First-principles data

HSE06 gives a Si dangling bond (backed by two O and one Si) near the interface of SiO2 on Si(001) (model 2) (0.9 Å into the amorphous SiO2 from interface 1) (remark: one site in one model; one charge is only metastable; the defect moves or rebonds away from this site; a nearby site is lower; a lower state of another sort isn't counted; this method missed its lab check) a trap energy ET − EV for the +1/0 transition, referenced to the Si valence band of 1.75 eV and a trap energy ET − EV for the +1/-1 transition, referenced to the Si valence band of 1.53 eV.